Within r2SCAN+rVV10, Cu_5 adsorbed on NH-for-N substituted TiN(111) (the next N layer fully replaced by NH) (most stable cluster geometry obtained, surface reaction not included) (remark: this method missed its lab check; an idealized termination) is found to have a per-atom dissociation energy of the supported cluster into isolated adatoms of 0.43 eV, a ΔE for detaching one adatom to infinite separation on the surface of 0.81 eV, an E_f/atom, referenced to the bulk metal of 1.63 eV, a binding energy per atom relative to free atoms (positive = bound) of 2.51 eV and an energy to split into supported clusters of 3 and 2 atoms of 1.00 eV.
a 4-atom Al cluster on α-cristobalite SiO2(101) with 4.9 F per nm² (lowest form found, unreacted with the surface) was studied in r2SCAN+rVV10 (remark: this method missed its lab check; rests on an intact structure that is metastable against reacting with the surface), where its per-atom dissociation energy of the supported cluster into isolated adatoms equals 1.48 eV, its ΔE for detaching one adatom to infinite separation on the surface equals 2.09 eV, its E_f/atom, referenced to the bulk metal equals 2.02 eV, its binding energy per atom relative to free atoms (positive = bound) equals 1.72 eV and its energy to split into supported clusters of 2 and 2 atoms equals 3.00 eV.